Task: estimate the optB88-vdW on rev-vdW-DF2 geometries result for an ordered monolayer of the sulfonic acid C8H18O3S (R-SO3H → RSO3* + ½ H2, R = octyl) on clean Pt(111) (3.75 molecules per nm², 1 per cell) (remark: not checked against measurements).
Answer: monolayer formation energy per molecule from the uncoated substrate and the vapor (negative values favorable) -1.41 eV

Q: What does r2SCAN+rVV10 on rev-vdW-DF2 geometries give for an ordered monolayer of the carboxylic acid C12H24O3 (R-COOH → RCOO* + H*, R = 11-hydroxyundecyl, H* on a surface anion) on clean rutile SnO2(110) (2.33 molecules per nm², 1 per cell) (remark: not checked against measurements; sensitive to the slab's thickness)?
A: The monolayer formation energy per molecule from the uncoated substrate and the vapor (negative values favorable) is -3.79 eV.

Q: What does optB88-vdW on rev-vdW-DF2 geometries give for an ordered monolayer of the phosphonic acid C10H6F17O3P (R-PO(OH)2 → RPO3H* + ½ H2, R = 1H,1H,2H,2H-perfluorodecyl) on clean Al(111) (3.63 molecules per nm², 1 per cell) (remark: not checked against measurements; a thicker slab binds a little more weakly)?
A: The monolayer formation energy per molecule from the uncoated substrate and the vapor (negative values favorable) is -3.69 eV.

Q: What does rev-vdW-DF2 give for an ordered monolayer of the carboxylic acid C7H6O2 (R-COOH → RCOO* + H*, R = phenyl, H* on a surface anion) on bare tetragonal SrTiO3(001), TiO2-ended (4.95 molecules per nm², 3 per cell) (remark: not checked against measurements)?
A: The monolayer formation energy per molecule from the uncoated substrate and the vapor (negative values favorable) is -2.05 eV and the ΔE_rxn per unit area (vs uncoated surface + gas, negative if exothermic) is -10.2 eV/nm².